First-principles data

compound  space group  theory  perceptual lightness L*  CIELAB a* (+ red, − green)  b* (CIELAB color)  chroma in the CIE L*a*b* colour space
HfTiRu  Imma  DFT (r2SCAN)  80  0.00  2  2
Ga₈Ag₂Pt  C2/m  DFT (r2SCAN)  88  -1  0.00  1
AlPdNi  P4/nmm  DFT (r2SCAN)  76  3  2  4
Pd7SbAs2  I4/mmm  DFT (r2SCAN)  78  2  10  10